DFT results

A Fe-for-Ga substitution neighboring a native N interstitial in wurtzite GaN in P63mc (charge +1, spin 5/2, about C1 symmetry, nucleus: Ga with 4 N at 1.89 to 1.91 Å, 3.63 Å from the atom with the most spin) was studied in DD-PBE0 on HSE06 geometries (remark: a state with opposed spins is lower; not HSE06's ground state), where its quadrupole coupling eQVzz/h of ⁶⁹Ga equals 46.1 MHz and its net spin on the atom (in its Voronoi cell) equals -0.010 electrons. Within PBEsol on HSE06 geometries, a N-for-O substitution neighboring a Sn-for-Ga substitution in beta-Ga2O3 in C2/m (charge +1, spin 1/2, on the Ga site with 6 O at a mean 2.00 Å and the O site with 3 Ga at a mean 1.87 Å, about Cs symmetry, nucleus: Ga with 3 O at 1.82 to 1.85 Å and 1 N at 1.89 Å, 1.89 Å from the atom with the most spin, mean of 2 alike) is found to have a quadrupole coupling eQVzz/h of ⁶⁹Ga of 15.6 MHz and a net spin on the atom (in its Voronoi cell) of 0.000 electrons.